First-principles data

AlF2* → AlF* + F* on Ru(0001) was studied in harmonic transition-state theory on optB88-vdW//rev-vdW-DF2 (remark: the same calculation in rev-vdW-DF2 missed its lab check on barriers), where its 200 °C forward rate constant, log10(k/s⁻¹) equals 2.4, its 300 °C forward rate constant, log10(k/s⁻¹) equals 4.2, its 400 °C forward rate constant, log10(k/s⁻¹) equals 5.5 and its lg(k_rev/s⁻¹) at 300 °C, site-normalised, unit coverages equals 11.0.

the reaction CH2* → CH* + H* on Mo(321) was studied in harmonic transition-state theory on optB88-vdW//rev-vdW-DF2 (remark: the same calculation in rev-vdW-DF2 missed its lab check on barriers), where its 200 °C forward rate constant, log10(k/s⁻¹) equals 9.4, its 300 °C forward rate constant, log10(k/s⁻¹) equals 10.0, its 400 °C forward rate constant, log10(k/s⁻¹) equals 10.4 and its lg(k_rev/s⁻¹) at 300 °C, site-normalised, unit coverages equals 3.6.